First-principles data

CdMg3O4 (Cmmm, #65) by HSE06 → calculated bandgap 3.8 eV
Al4NP2As (P-4m2, #115) by SCAN0 → calculated bandgap 2.6 eV
Ba4SiGeO8 (Pmn2_1, #31), P = 16 GPa by r2SCAN (remark: without LO-TO splitting) → highest optical phonon frequency at Γ 985 cm-1
β-tin, (100) plane strained biaxially by +1.2% by r2SCAN → mean density of states in a window of roughly ±0.2 eV centred on E_F 0.442 states/eV per atom, avg. Fermi velocity v_F 13.13 10⁵ m/s, ħω_p (directional average) 8.937 eV, orientation-averaged ρλ product 8.822 10⁻¹⁶ Ω m², ΔE vs. the undeformed cell 1.255 meV/atom, direction-averaged in-plane stress σ_ip (positive for tension) 0.729 GPa
BaN6 (Fddd) by PBEsol → electron effective mass 0.80 mₑ
InSiS3 (P-31m), +0.5% biaxial strain in the (0001) plane by r2SCAN+D3(BJ) → wavenumber of the lowest-lying optical phonon at the Brillouin zone centre (negative if imaginary) 57.89 cm-1
TiZrV2N4 (P3m1, #156), in the TiNbV2N4 lattice by PBEsol+DMFT → calculated bandgap 0.0 eV
HgGeF6 (R-3) by PBEsol → a-axis length 5.193 Å, c 14.19 Å, mass density 5.822 g/cm³, average nearest-neighbour interatomic distance 1.877 Å
TiCo2Pt (P4/mmm, #123), -2.25% (001) biaxial strain, out-of-plane dimension fixed by r2SCAN (remark: doubtful) → calculated bandgap 0.0 eV
Sc4Se3SCl4 (Fmm2, #42) by LDA → calculated lowest direct bandgap 1.355 eV
RbGaH4 (F-43m, #216) by r2SCAN (remark: without LO-TO splitting) → highest optical phonon frequency at Γ 1868 cm-1
MgSn4Se5 (R-3m, #166) by PET-OMat-S (machine-learned potential) → K_0 49 GPa